DFT results

We ran optB88-vdW//r2SCAN+rVV10 on the reaction Ru(EtCp)2 → C14H17Ru* + H* (by C-H scission, on the surface's metal atoms; Ru(EtCp)2 = bis(ethylcyclopentadienyl)ruthenium) at a full inhibitor layer of (dimethylamino)trimethylsilane (bound by SiMe3(NMe2) + H* → SiC3H9* + C2H7N; 2.5 per nm²), less one molecule per cell, on amorphous RuO₂ film on Ru(0001) bearing 3.8 OH/nm² (model of the native oxide on Ru) (surface cell area 1.57 nm²) (remark: not checked against measurements; from a constrained structure, not a true saddle; its electronic state is in doubt; one patch of a glass that a learned potential made) and found that its ΔETS = ETS(with inhibitor) − ETS(without inhibitor), best site on each surface is 0.36 eV.